According to r2SCAN, rhombohedral KNbO₃ in R3m ((11-20) in-plane biaxial strain of -1%) has a computed electronic band gap of 2.58 eV. At the LDA level, Ru3 Si4 W1 in R3 (strained +2.25% in shear between [11-20] and [1-100]) shows a computed electronic band gap of 0.00 eV. At the CAM-B3LYP level, In4Sb3Bi in P-43m shows a computed electronic band gap of 1.61 eV. In experiments on Mo2 N1 (phase not stated) at ambient pressure, the band gap is 0 eV (a metal, no gap). According to HSE06, Mo2 N1 in R-3m (at 4 GPa) has a computed electronic band gap of 0.00 eV. According to LDA, As2 Lu1 Mg2 in P-3m1 (at the lattice parameters of Mg₂LaAs₂) has a computed electronic band gap of 0.00 eV. In experiments on unstrained Ag3Sn (Pmmn), the band gap is 0 eV (a metal, no gap). According to HSE06, ε-Ag₃Sn in Pmmn ((001) in-plane biaxial strain of +1%) has a computed electronic band gap of 0.00 eV. At the HSE06 level, Ca1 La1 O6 Sr1 Ta1 in Cm shows a computed electronic band gap of 5.15 eV. According to evGW0@r2SCAN, InAu2AsTe4 in P1 has a computed electronic band gap of 0.72 eV. According to HISS, Ag1 Au5 Zn2 in I4/mmm has a computed electronic band gap of 0.00 eV. At the LDA level, Cs1 F3 Li1 Na1 in I4mm shows a computed electronic band gap of 6.16 eV. According to HSEsol, Yb2ScInO in P4/mmm has a computed electronic band gap of 0.00 eV. According to PBEsol, Mg2Cd2ZnS5 in Imm2 has a computed electronic band gap of 1.92 eV.